DFT results

Q: What does r²SCAN+U give for CoO2Rb in P42/m, #84?
A: The atomic volume is 17.4 A^3/atom.

Task: estimate the r²SCAN+rVV10 result for MgIn2Te4 in R-3m.
Answer: atomic volume 34.2 A^3/atom